Within r2SCAN+rVV10, the ligand transfer F* + AlCl(CH3)2 → Cl* + AlF(CH3)2, which hands Cl to a top Zr atom (originally bonded to 6 F) on β-ZrF4(100) (1.54 nm² cell) is found to have a d_Cl-Zr (new bond, product) of 2.32 angstrom.